Task: estimate the Stillinger-Weber (force field) result for ZnTe (P6$_{3}$mc) (ε$_{biax}$ = +2% in the (0001) plane, all other strains zero).
Answer: energy difference ΔE with respect to the unstrained lattice 8.422 meV/atom and mean in-plane stress (negative in compression) 2.363 GPa

Task: estimate the GGA-PBE result for C15 Al$_{2}$Lu.
Answer: lowest Γ-point phonon frequency excluding acoustic modes (imaginary reported as negative) 109.4 1/cm

Task: estimate the GGA-PBE result for Te (Pm-3m) (+4.5% shear strain between [110] and [001]) (remark: doubtful).
Answer: energy difference ΔE with respect to the unstrained lattice 1.368 meV/atom

Q: What does PBE+U give for BiCo$_{2}$NaO$_{4}$ (P4/nmm)?
A: The volume is 15.0 Å^3/atom.

Q: What does HSE06 hybrid DFT give for a freestanding sheet of Bi$_{2}$SeTe$_{2}$?
A: The computed band gap is 1.46 eV.

Task: estimate the PET-OMAD-S (machine-learned potential) result for Be2ZnCd3SSe5 (P3m1).
Answer: C44 19.43 GPa, ν$_{VRH}$ 0.332, longitudinal sound velocity v$_{l}$ (polycrystalline) 4.169 km s⁻¹, polycrystalline shear wave velocity 2.092 km s⁻¹ and θ$_{D}$^el 246.9 K

Q: What does r2SCAN meta-GGA give for NiSi$_{2}$ (Fm$\bar{3}$m) (ε$_{biax}$ = +1.5% in the (001) plane, all other strains zero)?
A: The N(E) within ~0.2 eV of E$_{F}$ is 0.276 states/eV per atom, the ⟨v$_{F}$⟩ is 6.897 10⁵ m/s, the energy difference ΔE with respect to the unstrained lattice is 5.913 meV/atom and the mean in-plane stress (negative in compression) is 4.645 GPa.

Q: What does GFN1-xTB (tight binding) give for Mo$_{3}$NaSe$_{3}$ (P6$_{3}$/m) (ε$_{biax}$ = -1.5% in the (11$\bar{2}$0) plane, all other strains zero)?
A: The energy difference ΔE with respect to the unstrained lattice is 5.217 meV/atom and the mean in-plane stress (negative in compression) is -3.074 GPa.

Task: estimate the PET-OMat-S (machine-learned potential) result for AgLa$_{3}$ (P6$_{3}$/mmc).
Answer: volume 31.4 Å^3/atom

Q: What does r2SCAN+rVV10 give for ordered In$_{0.5}$Ga$_{0.5}$P (P3m1)?
A: The volume is 22.7 Å^3/atom.

Q: What does PET-MAD-S 1.6 (machine-learned potential) give for WHfCu$_{2}$O$_{6}$ (R$\bar{3}$) (remark: without LO-TO splitting)?
A: The highest-frequency Γ mode without LO–TO splitting is 807 1/cm.

Task: estimate the SevenNet-l3i5 (machine-learned potential) result for CoRu$_{7}$ (P4/mmm) ([001] axis strained uniaxially by +0.8%).
Answer: energy difference ΔE with respect to the unstrained lattice 0.393 meV/atom and uniaxial normal stress (compression negative) 1.177 GPa